N12 gives Zn5S2SeTe2 in R3m a CBM effective mass of 0.12 m₀. r²SCAN0 predicts that Te substituting for Br in Cs2GeCl5Br in I4mm (1 in 4) has a calculated energy gap between occupied and unoccupied states of 2.314 eV, a M_tot per cell of 1 Bohr magnetons and a largest single-site spin moment (m_max) of 0.646 Bohr magnetons.